Computed values

Ge-H bond oxidation by aqueous HO2⁻ (SiGe cluster model GeH(SiH3)2-H), microsolvated by 3 additional waters, 1 mol/L etchant, concerted oxidation by r2SCAN-D4/SMD//B3LYP-D4 (remark: this method missed its lab check; the change with temperature is unreliable; ωB97M-V's barriers for Ge and SiGe are far above those from measured etch rates) -> log10 of the Eyring rate constant per bond (s⁻¹) at 80 °C and 1 M etchant -0.1
the aqueous cleavage of the Si-H bond of Si(OH)-H on an edge of a ten-atom cage cut from silicon and capped with H, as on a (100) face (a cluster model of silicon) by F⁻ with NH4⁺, 3 further explicit waters, etchant at 1 mol/L, its parts already together, associative path by r2SCAN-D4/SMD//B3LYP-D4 (remark: this method missed its lab check; the change with temperature is unreliable) -> decadic logarithm of the Eyring–Polanyi rate per bond in s⁻¹ at 80 °C with the pre-formed etchant complex at 1 mol dm⁻³ 2.9
cleavage of the Ge–Ge bond in the Ge cluster model Ge(GeH3)(OH)2-GeH3 by aqueous HF2⁻, 3 extra explicit H2O, [etchant] = 1 M, associative pathway by ωB97M-V/C-PCM//B3LYP-D4 (remark: this method missed its lab check; the change with temperature is unreliable; ωB97M-V's barriers for Ge and SiGe are far above those from measured etch rates) -> log10 of the Eyring rate constant per bond (s⁻¹) at 80 °C and 1 M etchant -4.8
the aqueous cleavage of the Ti-N bond of Ti(OOH)(OH)2-NHTi(OH)3 (a cluster model of titanium nitride in peroxide) by acid hydrolysis with H3O⁺, 3 further explicit waters, etchant at 1 mol/L, hydrolysis by ωB97M-V/C-PCM//B3LYP-D4 (remark: this method missed its lab check; the change with temperature is unreliable; the metal has fewer neighbors than in many solids, so may react far more easily than its film; the metal may hold too few waters; ωB97M-V's barriers on metals are below measured ones; forms with a further bridge, which can be much lower, were left out) -> log10 of the Eyring rate constant per bond (s⁻¹) at 80 °C and 1 M etchant 10.5, log10 of the Eyring rate constant per bond (s⁻¹) at 160 °C and 1 M etchant 11.0
aqueous-phase scission of the silicon–oxygen bond in Si(OSiH3)F2-OSiH3 (a molecular model for SiO2) by H3PO4, 4 extra explicit H2O, [etchant] = 1 M, associative pathway by ωB97M-V/C-PCM//B3LYP-D4 (remark: this method missed its lab check; the change with temperature is unreliable) -> log10 of the Eyring rate constant per bond (s⁻¹) at 80 °C and 1 M etchant 2.1, log10 of the Eyring rate constant per bond (s⁻¹) at 160 °C and 1 M etchant 2.1
OH⁻-induced splitting of Zn(OH)(H2O)2-SH (ZnS model cluster) at its Zn–S bond under aqueous conditions, explicit solvation by 3 extra waters, 1 molar etchant, hydrolytic mechanism by r2SCAN-D4/SMD//B3LYP-D4 (remark: this method missed its lab check; the change with temperature is unreliable; the metal has fewer neighbors than in many solids, so may react far more easily than its film; the metal may hold too few waters; ωB97M-V's barriers on metals are below measured ones) -> log10 of the Eyring rate constant per bond (s⁻¹) at 80 °C and 1 M etchant 3.8
cleavage of Si(SiH3)F2-H at the Si-H bond by F⁻ in the presence of NH4⁺ in aqueous solution, as a model of silicon, 1 M pre-complexed etchant, +3 explicit H2O, associative route by r2SCAN-D4/SMD//B3LYP-D4 (remark: this method missed its lab check; the change with temperature is unreliable) -> decadic logarithm of the Eyring–Polanyi rate per bond in s⁻¹ at 80 °C with the pre-formed etchant complex at 1 mol dm⁻³ 2.3
aqueous Si-N acid hydrolysis of Si(OH)3-NHSiH3 (SiN cluster model) with H3O⁺, 2 extra explicit H2O, [etchant] = 1 M, associative pathway by ωB97M-V/C-PCM//B3LYP-D4 (remark: this method missed its lab check; the change with temperature is unreliable; ωB97M-V's Si-N barriers are far below those from measured etch rates) -> log10 of the Eyring rate constant per bond (s⁻¹) at 80 °C and 1 M etchant 6.2, log10 of the Eyring rate constant per bond (s⁻¹) at 160 °C and 1 M etchant 5.8
F⁻-induced Ge–Si bond scission in the SiGe model cluster Ge(SiH3)(OH)F-SiH3 in water, 3 extra explicit H2O, [etchant] = 1 M, associative pathway by r2SCAN-D4/SMD//B3LYP-D4 (remark: this method missed its lab check; the change with temperature is unreliable; B3LYP-D4 and ωB97M-V disagree, so the saddle may be misplaced; ωB97M-V's barriers for Ge and SiGe are far above those from measured etch rates) -> log10 of the Eyring rate constant per bond (s⁻¹) at 80 °C and 1 M etchant -7.4
reaction in water of the H2PO4⁻ anion with the silicon nitride model compound Si(NH2)(OH)2-N(SiH3)2 to break the Si–N bond, 3 extra explicit H2O, [etchant] = 1 M, associative pathway by PBE0-D3(BJ)/SMD//B3LYP-D4 (remark: this method missed its lab check; the change with temperature is unreliable; probably overstates the barrier, as another protonated group would leave first; ωB97M-V's Si-N barriers are far below those from measured etch rates) -> log10 of the Eyring rate constant per bond (s⁻¹) at 80 °C and 1 M etchant 7.4, log10 of the Eyring rate constant per bond (s⁻¹) at 160 °C and 1 M etchant 6.9
the aqueous cleavage of the Si-O bond of Si(OSiH3)(CH3)2-OSiH3 (a cluster model of a low-k organosilicate) by H3PO4 with H3O⁺, 3 further explicit waters, etchant at 1 mol/L, its parts already together, associative path by LC-ωPBE-D3(BJ)/SMD//B3LYP-D4 (remark: this method missed its lab check; the change with temperature is unreliable) -> decadic logarithm of the Eyring–Polanyi rate per bond in s⁻¹ at 80 °C with the pre-formed etchant complex at 1 mol dm⁻³ -0.5, decadic logarithm of the Eyring–Polanyi rate per bond in s⁻¹ at 160 °C with the pre-formed etchant complex at 1 mol dm⁻³ 0.1
aqueous cleavage of the Hf-O bond of Hf(OH)3-OZr(OH)3 (a cluster model of doped or mixed HfO2) by water, extra explicit H2O: 3, medium: pure water, reaction: hydrolysis by ωB97M-V/SMD//B3LYP-D4 (remark: this method missed its lab check; the change with temperature is unreliable; the metal has fewer neighbors than in many solids, so may react far more easily than its film; the metal may hold too few waters; ωB97M-V's barriers on metals are below measured ones; forms with a further bridge, which can be much lower, were left out) -> log10 of the pseudo-first-order Eyring rate constant per bond in s⁻¹ at 80 °C in pure water 4.6, log10 of the pseudo-first-order Eyring rate constant per bond in s⁻¹ at 160 °C in pure water 6.0
Ti(OH)3-OTi(OH)3 + HF2⁻ + NH4⁺ reaction (aqueous, Ti-O cleavage, TiO2 cluster model), extra explicit H2O: 3, etchant: 1 mol/L, preassociated, pathway: metal binds incoming ligand first by LC-ωPBE-D3(BJ)/SMD//B3LYP-D4 (remark: this method missed its lab check; the change with temperature is unreliable; B3LYP-D4 and ωB97M-V disagree, so the saddle may be misplaced; the metal has fewer neighbors than in many solids, so may react far more easily than its film; the metal may hold too few waters; ωB97M-V's barriers on metals are below measured ones; forms with a further bridge, which can be much lower, were left out) -> decadic logarithm of the Eyring–Polanyi rate per bond in s⁻¹ at 80 °C with the pre-formed etchant complex at 1 mol dm⁻³ 6.2
aqueous-phase scission of the yttrium–oxygen bond in Y(OH)2(H2O)-OY(OH)2(H2O) (a molecular model for Y2O3) by HF, 3 extra explicit H2O, [etchant] = 1 M, incoming ligand coordinates to the metal first by ωB97M-V/C-PCM//B3LYP-D4 (remark: this method missed its lab check; the change with temperature is unreliable; the metal has fewer neighbors than in many solids, so may react far more easily than its film; the metal may hold too few waters; ωB97M-V's barriers on metals are below measured ones; forms with a further bridge, which can be much lower, were left out) -> log10 of the Eyring rate constant per bond (s⁻¹) at 80 °C and 1 M etchant 3.7
breaking of the Si-N bond by F⁻(aq) in silicon nitride modeled as the cluster SiF3-NHSiH3, 2 extra explicit H2O, [etchant] = 1 M, associative pathway by r2SCAN-D4/SMD//B3LYP-D4 (remark: this method missed its lab check; the change with temperature is unreliable; ωB97M-V's Si-N barriers are far below those from measured etch rates) -> log10 of the Eyring rate constant per bond (s⁻¹) at 80 °C and 1 M etchant 7.1
aqueous cleavage of the Si-Si bond of SiH3-SiH3 (a cluster model of silicon) by F⁻, 6 extra explicit H2O, [etchant] = 1 M, associative pathway by LC-ωPBE-D3(BJ)/SMD//B3LYP-D4 (remark: this method missed its lab check; the change with temperature is unreliable; rough, as its top isn't a saddle) -> log10 of the Eyring rate constant per bond (s⁻¹) at 80 °C and 1 M etchant -3.6